Simulation summary

[r2SCAN+rVV10] 5-layer stack of BN in Ab Bc Ca Ac Cb stacking, sites lettered from the bottom, anions in capitals: lattice constant a (taken from the isolated layer and kept fixed) = 2.498 Å
[r2SCAN+rVV10] antiparallel bilayer of boron phosphide on MoS2 sliding from AbA Ba to AbA Cb stacking, sites lettered from the bottom, anions in capitals, strained to a common lattice (remark: not checked against measurements): lattice const. = 3.185 Å, equi-biaxial in-plane strain ε∥ in MoS2 = 0.45 %, biaxial strain of the boron phosphide layer = -0.41 %, change in the electrostatic potential jump, upper minus lower vacuum = 123.8 mV, 2D ferroelectric polarization (half the magnitude of the out-of-plane dipole change per area on switching) = 0.548 pC/m, interlayer binding energy (in AbA Cb stacking) = 20.28 meV/Å²
[rev-vdW-DF2] single-layer WSe2 encapsulated by one MoSe2 layer on each side in an AbA BaB AbA sequence, sites lettered from the bottom, anions in capitals, strained to a common lattice (remark: not checked against measurements): lattice const. = 3.296 Å, Eb per interface = 22.95 meV/Å², electrostatic potential step Δφ across the slab (vacuum above minus below) = 0.0 mV, out-of-plane polarization P_2D (positive upward) = 0.000 pC/m
[LDA] a 5-layer stack of MoS2 in AbA CaC AcA CbC BcB stacking, sites lettered from the bottom, anions in capitals (remark: not checked against measurements): lattice constant a (taken from the isolated layer and kept fixed) = 3.120 Å, electrostatic potential step Δφ across the slab (vacuum above minus below) = 0.6 mV, out-of-plane polarization P_2D (positive upward) = 0.005 pC/m
[r2SCAN+rVV10] bilayer α-In2Se3 (tetrahedral sides facing away from each other) sliding from AbBcA BaCcB to AbBcA CbAaC stacking, at -4% biaxial strain, sites lettered from the bottom, anions in capitals (remark: not checked against measurements; a layer's own planes slip at some shifts, so it may keep its form only by symmetry): lattice parameter fixed to that of the isolated monolayer at the same strain = 3.867 Å, change in the electrostatic potential jump, upper minus lower vacuum = -25.4 mV, 2D ferroelectric polarization (half the magnitude of the out-of-plane dipole change per area on switching) = 0.112 pC/m, interlayer adhesion energy = 16.59 meV/Å², theoretical shear strength for interlayer slip = 300 MPa
[rev-vdW-DF2] bilayer of H-WSTe (Te-W-S from the bottom) on MoSe2 sliding from AbA BcB to AbA CaC stacking, sites lettered from the bottom, anions in capitals, strained to a common lattice (remark: not checked against measurements): lattice const. = 3.320 Å, change in the electrostatic potential jump, upper minus lower vacuum = 78.9 mV, 2D ferroelectric polarization (half the magnitude of the out-of-plane dipole change per area on switching) = 0.349 pC/m
[r2SCAN+rVV10] few-layer WS2 (5 layers, stacked AbA BaB AbA BaB AbA), sites lettered from the bottom, anions in capitals: lattice constant a (taken from the isolated layer and kept fixed) = 3.173 Å
[LDA] parallel bilayer of HfS2 on H-MoTe2 sliding from AbA BcA to AbA CaB stacking, sites lettered from the bottom, anions in capitals, strained to a common lattice (remark: not checked against measurements): lattice const. = 3.511 Å